Simulation summary

Calculations on a sheet of Al2Bi2Cl8Cu2S3 [#176] (2-layer-thick film) with vdW-DF-C09 yield a CBM depth below vacuum of 5.0 eV.